Simulation summary

LDA against the same mixture predicts that tetragonal lanthanum copper carbide LaCuC (space group P4$_{2}$/mmc) (compare: mixture) has an energy above the competing phase assemblage in the local-density approximation of 104 meV per atom.
r2SCAN predicts that Co11Ni12B6 (space group Fm-3m) has a V/N of 9.6 Å3/atom.
RPBE gives a (001)-oriented surface of tetragonal thorium technetium ruthenium phosphide ThTcRuP$_{2}$ (space group I$\bar{4}$m2) a RPBE E$_{ads}$(N$_{2}$, molecular) of -0.57 eV.
r²SCAN+rVV10 gives 3R-zinc indium sulfide a formation enthalpy of -0.76 eV per atom.
r²SCAN+rVV10 gives a (100)-oriented surface of cubic bismuth nickel selenide BiNiSe (space group P2$_{1}$3) a surface formation energy of 0.71 J m⁻².
r²SCAN+rVV10 predicts that triclinic H5 N5 Th4 (space group P1) has a density ρ of 8.67 g cm⁻³, a decomposition energy (negative if stable) of 43 meV per atom and an atomisation energy per atom of 5.67 eV per atom.
a hydrogen-like model (on r²SCAN+rVV10's band mass) gives fluorine replacing oxygen in cubic hafnium oxysulfide (HfOS) (space group P2$_{1}$3) a donor charge transition level below the conduction band edge in HSE06 of 0.05 eV and a min(E$_{T}$ − E$_{V}$, E$_{C}$ − E$_{T}$) for the deepest defect level in HSE06 of 0.05 eV.
r²SCAN+rVV10 gives MoAlB MAB phase (space group Cmcm) a density ρ of 6.43 g cm⁻³, a decomposition energy (negative if stable) of -44 meV per atom, an atomisation energy per atom of 5.83 eV per atom and a total DOS at the Fermi energy of 0.22 per eV per atom. In experiments on it, the density is 6.373 g/cm³.